Simulation summary

Si dangling bond back-bonded to three Si atoms near the HfSiO4/Si(001) interface, 0.5 Å into the Si from interface 2, the lower (001) face of Si against HfSiO4, total charge 0, reaction: Si-F + H2O → Si-OH + HF by RPBE + transition-state theory with a kT/h prefactor (remark: one path at one site in one model; an end point may not be fully relaxed; not checked against measurements) -> order of magnitude, log10(k/s⁻¹), of the forward rate with zero-point vibrational energy correction at 125 °C 7.6, order of magnitude, log10(k/s⁻¹), of the forward rate with zero-point vibrational energy correction at 400 °C 10.0, log10 k_−1 (k_−1 in s⁻¹, reverse step, ZPE-corrected) at 125 °C 5.8, log10 k_−1 (k_−1 in s⁻¹, reverse step, ZPE-corrected) at 400 °C 8.9